Computed values

BEEF-vdW on rescaled rev-vdW-DF2 geometries run on outward diffusion of C at the Al-terminated NiAl(100) surface, 1.5 C atoms/nm², from its most stable site up to 2.15 Å deep to that on the surface (remark: not checked against measurements; a host atom moved far off its site; metastable, as a structure with a displaced host atom lies lower; a lower minimum on the inner side makes the barrier from there higher; the saddle leads to a state with a displaced host atom; not the effective barrier, as the route passes a lower minimum that would trap the atom) finished: E_TS − E_IS without zero-point energy = 0.00 eV
BEEF-vdW on rescaled rev-vdW-DF2 geometries run on out-diffusion of B at the hexagonal MoSi2(10-11) surface terminated by Si, 1.4 B/nm², most stable site at 2.15–4.3 Å depth → most stable site at depth ≤ 2.15 Å (remark: not checked against measurements; the saddle leads to a state with a displaced host atom; not the effective barrier, as the route passes a lower minimum that would trap the atom) finished: E_TS − E_IS without zero-point energy = 0.66 eV
BEEF-vdW on rescaled rev-vdW-DF2 geometries run on outward fluorine transport at the (100)-oriented rhodium surface, fluorine overlayer of 10.4 atoms/nm² (6 per cell), most loosely bound atom migrating from its most stable interstitial site in the top 2.15 Å to its most stable adsorption site, others left adsorbed (remark: not checked against measurements; metastable, as a structure with another adatom moved lies lower; the saddle leads to a state with another adatom moved; not the effective barrier, as the route passes a lower minimum that would trap the atom) finished: E_TS − E_IS without zero-point energy = -0.01 eV
r2SCAN+rVV10 on rescaled rev-vdW-DF2 geometries run on inward diffusion of N at the Al/Ru-terminated RuAl(110) surface, the most weakly bound atom of an adsorbed layer of 5.3 N atoms/nm² (4 per cell), with the others left on the surface, from its most stable site up to 2.15 Å deep to that 2.15 to 4.3 Å deep (remark: not checked against measurements; the slab may have a lower magnetic state; not the effective barrier, as the route passes a lower minimum that would trap the atom) finished: E_TS − E_IS without zero-point energy = 2.12 eV
r2SCAN+rVV10 on rescaled rev-vdW-DF2 geometries run on diffusion of subsurface O toward the Si-terminated NbSi2(10-12) surface, O coverage 9.8 nm⁻² (10 per cell), least strongly bound atom, lowest-energy site at depth 2.15–4.3 Å → lowest-energy subsurface site at depth ≤ 2.15 Å, others stay on the surface (remark: not checked against measurements; the layer reconstructs the surface, and other reconstructions may be lower; not the effective barrier, as the route passes a lower minimum that would trap the atom) finished: E_TS − E_IS without zero-point energy = 0.93 eV
RPBE on rescaled rev-vdW-DF2 geometries run on diffusion of subsurface Si toward the Al-terminated Al3Ta(110) surface, silicon at 1.4 atoms/nm², subsurface-to-surface, from the lowest-energy site 2.15–5 Å deep to the lowest-energy surface site (remark: not checked against measurements; metastable, as a structure with a displaced host atom lies over 1 eV lower; the saddle leads to a state with a displaced host atom; not the effective barrier, as the route passes a lower minimum that would trap the atom) finished: E_TS − E_IS without zero-point energy = 0.37 eV
rev-vdW-DF2 run on outward diffusion of N at the Ir(100) surface, 1.7 N atoms/nm², from its most stable site 2.15 to 4.3 Å deep to that up to 2.15 Å deep (remark: not checked against measurements; the real surface reconstructs, unlike this one; the saddle leads to a state with a displaced host atom; not the effective barrier, as the route passes a lower minimum that would trap the atom) finished: E_TS − E_IS without zero-point energy = 1.82 eV
BEEF-vdW on rescaled rev-vdW-DF2 geometries run on inward diffusion of boron at the Si-terminated (021) surface of C49 TiSi2, axes a < c < b, 1.2 B atoms/nm², from its most stable site up to 2.37 Å deep to that 2.37 to 4.73 Å deep (remark: not checked against measurements; the real surface would probably be partly covered by its own adatoms; metastable, as a structure with a displaced host atom lies lower; the saddle leads to a state with a displaced host atom; not the effective barrier, as the route passes a lower minimum that would trap the atom) finished: E_TS − E_IS without zero-point energy = 0.97 eV
r2SCAN+rVV10 on rescaled rev-vdW-DF2 geometries run on outward fluorine transport at the (110)-oriented tungsten surface, 1.8 F/nm², most stable site at 2.15–4.3 Å depth → most stable site at depth ≤ 2.15 Å (remark: not checked against measurements; not the effective barrier, as the route passes a lower minimum that would trap the atom) finished: E_TS − E_IS without zero-point energy = 1.04 eV